DFT results

Sn2VMo2Se10 in P-3m1 was studied in hybrid DFT (HSE06), where its largest on-site spin moment equals 1.475 μB.
trigonal CsGeO$_{6}$I in No. 149 was studied in DFT (r2SCAN), where its c lattice constant equals 6.870 Å and its mass per unit volume equals 4.704 g/cc.
cubic TiTaFeCo in No. 216 (-3% (001) biaxial strain) was studied in mBEEF, where its DOS near E$_{F}$ (about ±0.2 eV) equals 0.639 states/eV per atom, its mean Fermi speed equals 3.433 10⁵ m/s, its spin polarisation in the vicinity of the Fermi level equals 53.67 % and its largest on-site spin moment equals 1.350 μB.
Within hybrid DFT (HSE06), tetragonal SrTa$_{7}$O$_{9}$ in No. 123 (remark: without LO-TO splitting) is found to have a highest Γ-point phonon frequency of 646 cm-1.
tetragonal Zr$_{3}$Fe$_{2}$Rh in No. 123 was studied in TM, where its net magnetization equals 0.16 μB per atom.
rhombohedral MgTi$_{3}$Ir$_{4}$ in No. 166 was studied in WC, where its DOS near E$_{F}$ (about ±0.2 eV) equals 1.188 states/eV per atom.
orthorhombic CoNiCu$_{3}$ in No. 44 was studied in SevenNet-l3i5 (machine-learned potential), where its E$_{form}$ equals 0.03 eV per atom.
Within MACE-MPA-0 (machine-learned potential), monoclinic AgInSe$_{2}$ in No. 6 (Pm ordering, 67% unlike pairs) is found to have a relative energy vs. R3m ordering of -59.67 meV per atom.
VPt4Se10 in C2/m was studied in PBEsol+DMFT, where its calculated bandgap equals 0.00 eV.
Within hybrid DFT (HSE06), rhombohedral BiSc$_{3}$O$_{6}$ in No. 148 (in the unit cell of YSc$_{3}$O$_{6}$) is found to have a calculated E$_{g}$ (direct) of 4.112 eV and an optical transition energy (median) of 8.899 eV.
Within DFT-PBEsol, MnPt2Ga in Fm-3m is found to have an E$_{form}$ of -0.44 eV per atom.
Within DFT (r2SCAN), Nb2WTa5 in Imm2 is found to have a mass per unit volume of 14.93 g/cc, a mean nearest-neighbour distance of 2.818 Å, a lattice parameter a of 3.279 Å, a cell length b of 4.628 Å, a c lattice constant of 18.68 Å and an avg. NN distance at the Ta site (8 neighbors) of 2.853 Å.